Relaxed structures from a DFT study of these cases:
- (2,4-dimethylpentadienyl)(ethylcyclopentadienyl)ruthenium adsorbed on a full inhibitor layer of ethanol (bound by EtOH → C2H5O* + ½ H2; 5.7 per nm²) on bare Ru(0001)
- the reaction Ru(EtCp)(dmpd) → C14H19Ru* + H* (by C-H scission; Ru(EtCp)(dmpd) = (2,4-dimethylpentadienyl)(ethylcyclopentadienyl)ruthenium) at a full inhibitor layer of ethanol (bound by EtOH → C2H5O* + ½ H2; 5.7 per nm²) on bare Ru(0001)
- the reaction [C2H5O]* + Ru(EtCp)(dmpd) → dmpd* + [C2H5O]Ru(EtCp) (Ru(EtCp)(dmpd) = (2,4-dimethylpentadienyl)(ethylcyclopentadienyl)ruthenium) at a full inhibitor layer of ethanol (bound by EtOH → C2H5O* + ½ H2; 5.7 per nm²) on bare Ru(0001)
- (2,4-dimethylpentadienyl)(ethylcyclopentadienyl)ruthenium adsorbed on a full inhibitor layer of ethanol (bound by EtOH → C2H5O* + ½ H2; 5.7 per nm²), less one molecule per cell, on bare Ru(0001)
- the reaction Ru(EtCp)(dmpd) → C14H19Ru* + H* (by C-H scission; Ru(EtCp)(dmpd) = (2,4-dimethylpentadienyl)(ethylcyclopentadienyl)ruthenium) at a full inhibitor layer of ethanol (bound by EtOH → C2H5O* + ½ H2; 5.7 per nm²), less one molecule per cell, on bare Ru(0001)
- the reaction [C2H5O]* + Ru(EtCp)(dmpd) → dmpd* + [C2H5O]Ru(EtCp) (Ru(EtCp)(dmpd) = (2,4-dimethylpentadienyl)(ethylcyclopentadienyl)ruthenium) at a full inhibitor layer of ethanol (bound by EtOH → C2H5O* + ½ H2; 5.7 per nm²), less one molecule per cell, on bare Ru(0001)

They can include metastable forms and reference structures, such as a clean host or a free molecule. Learned potentials proposed many of the starting structures, and made any amorphous part.

A slab (C32H65O9Ru101), relaxed in r2SCAN+rVV10 with the first 50 atoms held:
207
Lattice="13.485 0 0 -6.7425 11.6784 0 0 0 30" pbc="T T F"
Ru 0 1.557 6
Ru 2.697 1.557 6
Ru 5.394 1.557 6
Ru 8.091 1.557 6
Ru 10.788 1.557 6
Ru -1.349 3.893 6
Ru 1.348 3.893 6
Ru 4.045 3.893 6
Ru 6.742 3.893 6
Ru 9.439 3.893 6
Ru -2.697 6.229 6
Ru 0 6.229 6
Ru 2.697 6.229 6
Ru 5.394 6.229 6
Ru 8.091 6.229 6
Ru -4.046 8.564 6
Ru -1.349 8.564 6
Ru 1.348 8.564 6
Ru 4.045 8.564 6
Ru 6.742 8.564 6
Ru -5.394 10.9 6
Ru -2.697 10.9 6
Ru 0 10.9 6
Ru 2.697 10.9 6
Ru 5.394 10.9 6
Ru 1.348 0.779 8.126
Ru 4.045 0.779 8.126
Ru 6.742 0.779 8.126
Ru 9.439 0.779 8.126
Ru 12.136 0.779 8.126
Ru 0 3.114 8.126
Ru 2.697 3.114 8.126
Ru 5.394 3.114 8.126
Ru 8.091 3.114 8.126
Ru 10.788 3.114 8.126
Ru -1.349 5.45 8.126
Ru 1.348 5.45 8.126
Ru 4.045 5.45 8.126
Ru 6.742 5.45 8.126
Ru 9.439 5.45 8.126
Ru -2.697 7.786 8.126
Ru 0 7.786 8.126
Ru 2.697 7.786 8.126
Ru 5.394 7.786 8.126
Ru 8.091 7.786 8.126
Ru -4.046 10.121 8.126
Ru -1.349 10.121 8.126
Ru 1.348 10.121 8.126
Ru 4.045 10.121 8.126
Ru 6.742 10.121 8.126
Ru 0.016 1.547 10.247
Ru 2.679 1.547 10.246
Ru -1.351 3.906 10.246
Ru 4.054 3.903 10.243
Ru 0.005 6.225 10.221
Ru 8.105 6.239 10.244
Ru -4.052 8.55 10.241
Ru -1.333 8.565 10.247
Ru 6.744 8.561 10.221
Ru -2.692 10.908 10.25
Ru -0.009 10.898 10.245
Ru 2.711 10.891 10.243
Ru 10.777 1.549 10.252
Ru 5.401 1.555 10.253
Ru 8.09 1.571 10.259
Ru 1.355 3.897 10.276
Ru 6.743 3.878 10.254
Ru 9.44 3.887 10.252
Ru -2.691 6.217 10.274
Ru 2.702 6.216 10.271
Ru 5.387 6.221 10.275
Ru 1.344 8.564 10.268
Ru 4.05 8.57 10.267
Ru -5.399 10.915 10.283
Ru 5.388 10.895 10.284
Ru 4.049 0.822 12.297
Ru 6.777 0.754 12.306
Ru 9.394 0.762 12.307
Ru 12.125 0.813 12.295
Ru -0.033 3.092 12.284
Ru 2.75 3.115 12.295
Ru 5.356 3.098 12.312
Ru 10.835 3.089 12.303
Ru 8.107 3.16 12.325
Ru 6.76 5.419 12.292
Ru 9.42 5.424 12.299
Ru -1.323 5.471 12.313
Ru 1.348 5.452 12.323
Ru 4.039 5.468 12.304
Ru -2.722 7.814 12.286
Ru 0.013 7.753 12.306
Ru 2.728 7.768 12.305
Ru 5.409 7.768 12.304
Ru 8.052 7.796 12.301
Ru -4.003 10.109 12.283
Ru -1.387 10.081 12.31
Ru 1.308 10.146 12.285
Ru 6.738 10.077 12.297
Ru 1.343 0.76 12.385
Ru 4.011 10.106 12.379
O 0.016 6.244 13.843
O 6.72 8.501 13.85
O -1.332 2.385 13.851
O 4.028 2.378 13.873
O 8.242 4.65 13.92
O -2.69 9.32 13.854
O 1.322 11.676 13.862
O 1.39 0.844 14.371
H 3.162 7.991 14.416
O 3.897 9.943 14.393
H 1.955 9.275 14.672
C 3.005 9.016 14.9
H -5.239 10.544 14.927
H 6.618 11.215 14.899
H -3.158 6.001 15.004
H 4.048 4.75 15.051
H 6.657 6.236 15.198
H -1.478 11.248 15.203
C -5.819 11.457 15.153
C 7.977 0.005 15.281
H 6.412 1.471 15.32
C -1.303 2.503 15.267
C 3.881 2.621 15.273
C 8.718 4.601 15.261
C 0.049 6.304 15.272
H 5.041 6.921 15.297
C 6.612 8.386 15.269
C -2.541 9.398 15.263
H -3.223 11.429 15.341
H 9.399 3.747 15.351
H 5.574 3.938 15.413
H 10.202 1.731 15.522
H 8.032 2.138 15.457
H 2.812 2.582 15.502
H -1.557 3.542 15.522
H 1.035 4.404 15.497
H 2.122 5.799 15.474
H 8.813 6.746 15.522
H -1.666 8.797 15.535
H 11.459 0.501 15.618
H -0.274 2.308 15.583
C 4.504 3.945 15.638
C 9.448 5.868 15.645
H -0.93 5.981 15.64
H 0.194 7.351 15.561
H 5.952 9.191 15.608
H 0.606 10.835 15.585
C 6.067 7.033 15.654
H 7.61 8.55 15.696
H -3.43 8.948 15.728
C -2.371 10.837 15.68
H 2.241 11.516 15.674
C 7.397 1.309 15.765
H 4.368 1.804 15.815
C 1.153 5.439 15.828
C 11.21 1.53 15.89
H 7.862 4.426 15.926
C 3.14 8.837 16.406
C 1.035 0.084 16.64
H 4.361 4.163 16.701
H 9.766 5.805 16.69
H 6.081 6.907 16.742
H 4.141 8.509 16.687
H 2.417 8.101 16.768
H -2.275 10.926 16.766
H 2.061 0.345 16.909
H 0.388 0.913 16.93
H 7.304 1.316 16.855
H 1.142 5.473 16.921
H 2.941 9.787 16.907
H 11.212 1.625 16.98
H -2.057 7.372 17.15
H -6.002 10.886 17.224
H -0.418 9.5 17.566
C -1.333 7.474 17.944
H 8.741 7.533 18.155
C -0.47 8.602 18.162
H -1.064 4.456 18.306
H -3.771 9.669 18.26
H -2.652 5.145 18.551
C -1.052 6.479 18.934
C -1.645 5.105 18.976
C 8.591 7.459 19.234
C 0.323 8.307 19.305
C -3.512 9.595 19.314
H 7.546 7.72 19.433
H 8.744 6.421 19.537
H 1.053 8.966 19.749
C -0.027 7.01 19.779
H -3.513 10.552 19.818
Ru -1.828 8.356 19.856
C -3.978 8.408 19.958
H 11.329 3.495 20.332
C -1.695 4.483 20.364
H 0.409 6.518 20.635
H -0.695 4.367 20.785
H -2.273 5.113 21.043
C -3.48 8.018 21.238
H -2.359 10.692 21.234
C -1.771 9.814 21.459
H -3.815 7.052 21.607
C -2.376 8.608 21.927
H -0.81 10.047 21.911
H -1.946 6.769 22.99
C -1.774 7.843 23.075
H -0.699 8.02 23.125
H -2.204 8.183 24.022

A slab (C32H65O9Ru101), relaxed in r2SCAN+rVV10 with the first 50 atoms held:
207
Lattice="13.485 0 0 -6.7425 11.6784 0 0 0 30" pbc="T T F"
Ru 0 1.557 6
Ru 2.697 1.557 6
Ru 5.394 1.557 6
Ru 8.091 1.557 6
Ru 10.788 1.557 6
Ru -1.349 3.893 6
Ru 1.348 3.893 6
Ru 4.045 3.893 6
Ru 6.742 3.893 6
Ru 9.439 3.893 6
Ru -2.697 6.229 6
Ru 0 6.229 6
Ru 2.697 6.229 6
Ru 5.394 6.229 6
Ru 8.091 6.229 6
Ru -4.046 8.564 6
Ru -1.349 8.564 6
Ru 1.348 8.564 6
Ru 4.045 8.564 6
Ru 6.742 8.564 6
Ru -5.394 10.9 6
Ru -2.697 10.9 6
Ru 0 10.9 6
Ru 2.697 10.9 6
Ru 5.394 10.9 6
Ru 1.348 0.779 8.126
Ru 4.045 0.779 8.126
Ru 6.742 0.779 8.126
Ru 9.439 0.779 8.126
Ru 12.136 0.779 8.126
Ru 0 3.114 8.126
Ru 2.697 3.114 8.126
Ru 5.394 3.114 8.126
Ru 8.091 3.114 8.126
Ru 10.788 3.114 8.126
Ru -1.349 5.45 8.126
Ru 1.348 5.45 8.126
Ru 4.045 5.45 8.126
Ru 6.742 5.45 8.126
Ru 9.439 5.45 8.126
Ru -2.697 7.786 8.126
Ru 0 7.786 8.126
Ru 2.697 7.786 8.126
Ru 5.394 7.786 8.126
Ru 8.091 7.786 8.126
Ru -4.046 10.121 8.126
Ru -1.349 10.121 8.126
Ru 1.348 10.121 8.126
Ru 4.045 10.121 8.126
Ru 6.742 10.121 8.126
Ru 0.013 1.545 10.249
Ru 2.677 1.548 10.246
Ru -1.353 3.906 10.246
Ru 4.053 3.901 10.245
Ru 0.005 6.225 10.224
Ru 8.106 6.237 10.244
Ru -4.051 8.551 10.241
Ru -1.332 8.568 10.248
Ru 4.043 8.561 10.242
Ru 6.744 8.563 10.226
Ru -0.011 10.902 10.246
Ru 2.711 10.899 10.246
Ru 5.401 1.557 10.254
Ru 8.091 1.57 10.26
Ru 10.779 1.55 10.258
Ru 1.354 3.898 10.275
Ru 6.742 3.88 10.254
Ru 9.441 3.887 10.251
Ru -2.692 6.217 10.272
Ru 2.697 6.217 10.262
Ru 5.388 6.22 10.271
Ru 1.344 8.559 10.275
Ru -5.399 10.916 10.281
Ru -2.693 10.909 10.251
Ru 5.387 10.906 10.3
Ru 4.048 0.824 12.298
Ru 6.778 0.755 12.305
Ru 9.397 0.759 12.32
Ru 12.114 0.802 12.314
Ru -0.036 3.094 12.282
Ru 2.748 3.117 12.293
Ru 5.351 3.107 12.313
Ru 10.838 3.09 12.307
Ru 8.108 3.158 12.32
Ru 6.771 5.416 12.298
Ru 9.425 5.425 12.298
Ru -1.325 5.469 12.309
Ru 1.351 5.46 12.324
Ru 4.038 5.462 12.3
Ru 0.011 7.749 12.312
Ru -2.715 7.817 12.284
Ru 2.757 7.817 12.326
Ru 5.426 7.782 12.281
Ru 8.057 7.795 12.298
Ru -4.004 10.108 12.282
Ru -1.39 10.086 12.314
Ru 1.308 10.15 12.278
Ru 4.005 10.081 12.343
Ru 6.744 10.078 12.301
Ru 1.337 0.766 12.386
O -0.007 6.231 13.837
O 8.057 0.03 13.889
O -1.338 2.424 13.867
O 4.017 2.39 13.88
O 8.222 4.678 13.917
O 6.736 8.522 13.857
O -2.693 9.313 13.852
O 3.51 8.773 14.043
O 1.382 0.895 14.37
H 1.761 9.408 14.948
H 6.542 11.367 14.93
H 4.02 4.782 15.022
H -5.355 10.611 14.987
H 6.256 1.577 15.1
H -3.216 6.09 15.05
H 7.839 2.329 15.229
H 6.478 6.29 15.248
C 2.705 8.905 15.202
C -5.883 11.561 15.181
C 7.878 0.192 15.291
C -1.35 2.7 15.259
C 3.824 2.657 15.271
C 8.635 4.711 15.279
C 0.009 6.29 15.267
H 4.915 7.103 15.285
C 6.593 8.437 15.272
C -2.577 9.352 15.265
H -1.528 11.214 15.309
H -1.615 3.758 15.392
H 5.525 3.963 15.449
H 8.717 6.861 15.353
H -3.278 11.375 15.381
H 10.173 1.875 15.495
H 2.748 2.633 15.464
H 9.312 3.866 15.453
H 0.915 4.351 15.468
H 2.054 5.697 15.511
H 2.443 7.896 15.549
H -1.705 8.747 15.541
C 7.223 1.512 15.603
H -0.332 2.548 15.631
C 4.448 3.982 15.637
H -0.992 6.027 15.629
C 9.338 6.006 15.62
H 0.206 7.326 15.551
H 5.994 9.293 15.592
C 5.936 7.138 15.671
H 7.587 8.539 15.725
H -3.473 8.881 15.693
C -2.435 10.778 15.733
H 0.515 11.038 15.651
H 8.855 0.115 15.774
H 4.281 1.842 15.844
C 1.062 5.37 15.831
H 11.485 0.76 15.897
H 7.75 4.568 15.913
H 3.923 10.537 15.87
C 11.155 1.798 15.968
C 3.446 9.65 16.295
C 0.983 0.231 16.657
H 7.08 1.635 16.682
H 4.27 4.219 16.69
H 9.559 6.048 16.691
H 4.218 9.027 16.746
H 5.916 7.035 16.76
H -2.385 10.825 16.824
H 2.023 0.43 16.923
H 0.395 1.115 16.911
H 1.023 5.377 16.924
H 11.067 2.068 17.024
H 0.381 9.251 17.028
H 2.763 9.973 17.085
H -6.118 11.077 17.27
H -1.964 8.024 17.643
H -2.067 4.875 17.82
C 0.24 8.485 17.777
C -1.006 7.852 18.109
H 1.439 11.623 18.492
C 1.259 7.907 18.591
H 2.308 8.163 18.575
H -0.905 11.407 18.562
H -0.838 4.14 18.847
C -1.805 4.648 18.856
C -0.747 6.89 19.135
H 10.935 3.955 19.251
C 0.647 6.931 19.427
C -0.922 10.995 19.568
C 1.543 11.629 19.579
C -1.744 5.929 19.695
H -2.728 6.404 19.721
Ru -0.27 8.954 19.831
H 2.478 11.13 19.84
H 8.358 0.998 19.889
H -1.832 11.224 20.106
H 1.147 6.324 20.169
C 0.349 10.976 20.221
H -1.483 5.684 20.728
H -2.34 9.971 21.35
C 0.554 10.214 21.411
C -1.683 9.12 21.458
H -2.199 8.219 21.783
H 1.575 10.174 21.784
C -0.354 9.262 21.965
H -0.307 7.326 22.885
H 1.255 8.162 22.912
C 0.176 8.298 22.993
H -0.048 8.661 24.001

A slab (C18H45O9Ru100), relaxed in r2SCAN+rVV10 with the first 50 atoms held:
172
Lattice="13.485 0 0 -6.7425 11.6784 0 0 0 25" pbc="T T F"
Ru 0 1.557 6
Ru 2.697 1.557 6
Ru 5.394 1.557 6
Ru 8.091 1.557 6
Ru 10.788 1.557 6
Ru -1.349 3.893 6
Ru 1.348 3.893 6
Ru 4.045 3.893 6
Ru 6.742 3.893 6
Ru 9.439 3.893 6
Ru -2.697 6.229 6
Ru 0 6.229 6
Ru 2.697 6.229 6
Ru 5.394 6.229 6
Ru 8.091 6.229 6
Ru -4.046 8.564 6
Ru -1.349 8.564 6
Ru 1.348 8.564 6
Ru 4.045 8.564 6
Ru 6.742 8.564 6
Ru -5.394 10.9 6
Ru -2.697 10.9 6
Ru 0 10.9 6
Ru 2.697 10.9 6
Ru 5.394 10.9 6
Ru 1.348 0.779 8.126
Ru 4.045 0.779 8.126
Ru 6.742 0.779 8.126
Ru 9.439 0.779 8.126
Ru 12.136 0.779 8.126
Ru 0 3.114 8.126
Ru 2.697 3.114 8.126
Ru 5.394 3.114 8.126
Ru 8.091 3.114 8.126
Ru 10.788 3.114 8.126
Ru -1.349 5.45 8.126
Ru 1.348 5.45 8.126
Ru 4.045 5.45 8.126
Ru 6.742 5.45 8.126
Ru 9.439 5.45 8.126
Ru -2.697 7.786 8.126
Ru 0 7.786 8.126
Ru 2.697 7.786 8.126
Ru 5.394 7.786 8.126
Ru 8.091 7.786 8.126
Ru -4.046 10.121 8.126
Ru -1.349 10.121 8.126
Ru 1.348 10.121 8.126
Ru 4.045 10.121 8.126
Ru 6.742 10.121 8.126
Ru 2.681 1.549 10.245
Ru 0.017 1.551 10.245
Ru 5.396 1.56 10.243
Ru 8.089 1.575 10.242
Ru 10.785 1.551 10.244
Ru -1.352 3.9 10.241
Ru 4.053 3.906 10.248
Ru -2.699 6.203 10.249
Ru 0.008 6.234 10.224
Ru 8.098 6.222 10.246
Ru 6.743 8.562 10.228
Ru -2.691 10.892 10.243
Ru -0.008 10.89 10.246
Ru 2.705 10.892 10.238
Ru 1.358 3.899 10.285
Ru 6.748 3.882 10.255
Ru 9.426 3.885 10.255
Ru 2.701 6.221 10.27
Ru 5.381 6.222 10.252
Ru -4.047 8.561 10.253
Ru -1.344 8.576 10.283
Ru 1.342 8.567 10.271
Ru 4.049 8.569 10.266
Ru -5.398 10.907 10.288
Ru 5.391 10.899 10.287
Ru 4.061 0.835 12.27
Ru 6.791 0.774 12.296
Ru 9.39 0.772 12.291
Ru 12.124 0.83 12.297
Ru -0.039 3.094 12.285
Ru 2.731 3.121 12.305
Ru 5.38 3.12 12.333
Ru 8.089 3.144 12.305
Ru 10.794 3.085 12.295
Ru 6.725 5.393 12.28
Ru -1.298 5.468 12.279
Ru 1.341 5.473 12.328
Ru 4.056 5.476 12.304
Ru 9.419 5.474 12.332
Ru -2.731 7.705 12.293
Ru 0.004 7.771 12.31
Ru 2.723 7.786 12.31
Ru 5.414 7.756 12.302
Ru 8.05 7.792 12.274
Ru -3.976 10.135 12.32
Ru 6.743 10.08 12.306
Ru 1.307 10.151 12.299
Ru 1.34 0.766 12.377
Ru -1.408 10.121 12.35
Ru 4.026 10.109 12.357
O 8.11 0.051 13.838
O 4.114 2.268 13.842
O -1.337 2.393 13.841
O 0.059 6.332 13.876
O 6.764 8.439 13.854
O -3.693 6.401 14.124
O -2.673 10.235 14.053
H 2.624 8.34 14.329
O 1.372 0.861 14.351
O 3.929 9.976 14.364
H 4.328 7.983 14.714
H -2.107 5.309 14.886
H -3.222 8.422 14.895
C 3.553 8.75 14.871
H -5.263 10.577 14.937
H 6.588 11.241 14.894
H 7.386 6.101 15.039
H 9.784 4.595 15.11
C -3.154 5.55 15.126
H -1.537 8.885 15.114
C -2.564 9.268 15.108
C -5.849 11.486 15.147
C 4.262 2.004 15.239
C 8.097 0.172 15.257
C -1.241 2.487 15.258
H 2.177 5.533 15.284
H 5.651 6.402 15.253
C 0.305 6.568 15.268
C 6.883 8.179 15.254
H 3.803 1.03 15.433
H 0.753 7.563 15.366
H -0.721 11.349 15.37
H 7.978 1.236 15.496
H 5.336 1.944 15.451
H -0.223 2.191 15.519
H -1.377 3.538 15.535
H 11.302 0.578 15.586
H 10.205 1.967 15.627
C 6.65 6.718 15.565
H 7.893 8.475 15.56
H 0.367 9.977 15.577
H 2.327 11.51 15.621
H 0.789 4.518 15.683
H 2.529 3.105 15.799
H 4.027 4.063 15.804
C 1.224 5.51 15.819
H -0.659 6.578 15.786
H 6.164 8.825 15.77
C 0.223 11.034 15.818
C 11.2 1.618 15.91
C 3.593 3.088 16.041
C 3.209 8.815 16.352
C -3.253 6.163 16.509
H 2.33 9.432 16.538
C -2.907 9.865 16.458
C 0.996 0.145 16.629
H 6.751 6.54 16.64
H -2.64 7.059 16.6
H -3.975 10.045 16.552
H -2.385 10.807 16.622
H 9.199 6.431 16.739
H 3.023 7.812 16.743
H 2.008 0.467 16.879
H 0.306 0.937 16.917
H 1.408 5.671 16.885
H 4.053 9.249 16.895
H 0.162 11.144 16.904
H 11.288 1.662 16.999
H 3.71 2.9 17.112
H -5.986 10.941 17.23
H -2.912 5.44 17.256
H -2.613 9.176 17.254

A slab (C32H65O9Ru101), relaxed in r2SCAN+rVV10 with the first 50 atoms held:
207
Lattice="13.485 0 0 -6.7425 11.6784 0 0 0 30" pbc="T T F"
Ru 0 1.557 6
Ru 2.697 1.557 6
Ru 5.394 1.557 6
Ru 8.091 1.557 6
Ru 10.788 1.557 6
Ru -1.349 3.893 6
Ru 1.348 3.893 6
Ru 4.045 3.893 6
Ru 6.742 3.893 6
Ru 9.439 3.893 6
Ru -2.697 6.229 6
Ru 0 6.229 6
Ru 2.697 6.229 6
Ru 5.394 6.229 6
Ru 8.091 6.229 6
Ru -4.046 8.564 6
Ru -1.349 8.564 6
Ru 1.348 8.564 6
Ru 4.045 8.564 6
Ru 6.742 8.564 6
Ru -5.394 10.9 6
Ru -2.697 10.9 6
Ru 0 10.9 6
Ru 2.697 10.9 6
Ru 5.394 10.9 6
Ru 1.348 0.779 8.126
Ru 4.045 0.779 8.126
Ru 6.742 0.779 8.126
Ru 9.439 0.779 8.126
Ru 12.136 0.779 8.126
Ru 0 3.114 8.126
Ru 2.697 3.114 8.126
Ru 5.394 3.114 8.126
Ru 8.091 3.114 8.126
Ru 10.788 3.114 8.126
Ru -1.349 5.45 8.126
Ru 1.348 5.45 8.126
Ru 4.045 5.45 8.126
Ru 6.742 5.45 8.126
Ru 9.439 5.45 8.126
Ru -2.697 7.786 8.126
Ru 0 7.786 8.126
Ru 2.697 7.786 8.126
Ru 5.394 7.786 8.126
Ru 8.091 7.786 8.126
Ru -4.046 10.121 8.126
Ru -1.349 10.121 8.126
Ru 1.348 10.121 8.126
Ru 4.045 10.121 8.126
Ru 6.742 10.121 8.126
Ru 0.013 1.549 10.237
Ru 2.681 1.551 10.238
Ru -1.355 3.903 10.25
Ru 4.052 3.9 10.236
Ru -0.003 6.233 10.223
Ru 8.099 6.216 10.247
Ru -4.035 8.561 10.242
Ru 1.345 8.554 10.25
Ru 6.744 8.564 10.222
Ru -0.008 10.893 10.238
Ru 2.708 10.889 10.231
Ru 10.774 1.549 10.253
Ru 5.407 1.559 10.252
Ru 8.09 1.589 10.264
Ru 1.346 3.894 10.259
Ru 6.761 3.881 10.273
Ru 9.425 3.886 10.296
Ru -2.7 6.221 10.282
Ru 2.7 6.216 10.255
Ru 5.385 6.222 10.254
Ru -1.344 8.572 10.261
Ru 4.05 8.566 10.259
Ru -5.402 10.913 10.271
Ru -2.69 10.91 10.251
Ru 5.389 10.896 10.269
Ru 6.77 0.723 12.296
Ru 9.4 0.721 12.292
Ru 4.042 0.829 12.285
Ru 12.13 0.817 12.284
Ru -0.033 3.088 12.283
Ru 2.734 3.113 12.268
Ru 5.352 3.138 12.312
Ru 10.847 3.063 12.33
Ru 6.719 5.422 12.287
Ru -1.287 5.467 12.299
Ru 1.331 5.46 12.295
Ru 4.062 5.475 12.284
Ru 0.025 7.744 12.306
Ru 2.715 7.782 12.291
Ru 5.421 7.762 12.29
Ru 8.042 7.794 12.261
Ru -3.991 10.14 12.289
Ru -1.394 10.109 12.313
Ru 1.325 10.138 12.258
Ru 6.742 10.092 12.286
Ru 1.35 0.764 12.36
Ru 9.431 5.524 12.373
Ru -2.743 7.756 12.357
Ru 4.038 10.096 12.354
Ru 8.012 3.138 12.498
H 9.502 3.909 13.307
O -1.298 2.295 13.848
O 6.78 8.529 13.818
O 1.364 11.518 13.849
O 3.975 2.502 13.884
O 0.153 6.282 13.899
O -2.691 9.598 13.927
O -3.675 6.777 14.039
O 1.368 0.881 14.345
H 2.771 8.21 14.36
O 4.017 9.881 14.367
H 4.496 7.884 14.547
H 8.442 1.906 14.676
H 6.689 2.2 14.704
C 7.675 2.676 14.674
H 2.692 4.722 14.676
C 3.73 8.622 14.838
H -5.074 10.588 14.8
H 6.739 11.092 14.823
H 4.428 4.9 14.957
H -1.865 6.908 14.997
H -0.308 9.914 14.968
H 5.309 0.008 15.124
H 3.571 0.313 15.06
H -2.659 5.329 15.097
H 7.363 6.306 15.145
C -2.83 6.413 15.13
H 1.21 9.071 15.112
C -5.728 11.424 15.085
C 3.661 2.893 15.219
C 6.94 8.401 15.228
C 1.365 11.208 15.242
H 10.349 1.112 15.292
C 12.191 2.192 15.271
C 3.521 4.396 15.314
C 0.549 6.386 15.27
H 1.615 6.637 15.288
C -2.679 9.928 15.307
H 11.753 0.071 15.362
H 2.72 2.398 15.486
H 0.684 4.251 15.473
H 5.671 6.67 15.522
H 7.966 8.693 15.47
C 0.641 9.913 15.497
C -2.399 11.39 15.541
H -0.251 2.088 15.576
H 2.409 11.132 15.554
C 11.353 1.022 15.711
H -1.686 3.131 15.668
C 6.701 6.99 15.684
H 0.007 7.223 15.726
H 6.255 9.111 15.702
H -3.658 9.673 15.724
H 7.637 0.366 15.764
H -1.944 9.287 15.806
H 4.451 2.515 15.879
C 7.887 3.517 15.885
H 5.806 3.909 16.042
C 0.284 5.106 16.022
H 9.866 2.822 16.138
H -0.785 4.951 16.166
H 3.321 4.715 16.34
C 3.565 8.568 16.352
C 6.75 4.071 16.541
C -3.438 6.809 16.455
H -3.539 7.887 16.548
C 9.152 3.51 16.564
H 9.065 6.362 16.572
H 0.462 9.765 16.567
H -2.404 11.613 16.612
C -5.634 11.655 16.587
H 6.919 6.905 16.75
H 3.341 7.546 16.671
H 2.772 9.225 16.706
H 11.266 1.002 16.801
H 4.498 8.875 16.831
H 2.082 0.385 16.858
H 0.34 0.663 16.943
H 9.607 4.417 16.926
H 0.759 5.143 17.006
H -5.766 10.707 17.118
H -2.799 6.459 17.273
H 6.381 0.081 17.547
H 9.086 0.146 17.637
C 6.681 4.592 17.867
Ru 7.734 2.741 17.998
H 4.584 4.108 18.099
H 4.963 5.833 18.227
C 6.985 0.617 18.261
C 8.409 0.659 18.303
H 8.726 5.299 18.275
C 5.32 4.825 18.468
C 7.859 4.78 18.653
H 10.908 1.377 19.086
C 6.493 1.409 19.332
C 8.821 1.48 19.407
H 10.426 3.781 19.541
H 5.454 1.59 19.565
H 5.366 4.745 19.555
H 7.679 4.974 19.708
C 10.225 1.661 19.893
C 7.613 1.941 20.03
C 10.553 3.073 20.362
H 10.411 0.951 20.71
H 11.58 3.134 20.728
H 7.562 2.596 20.888
H 9.893 3.386 21.173
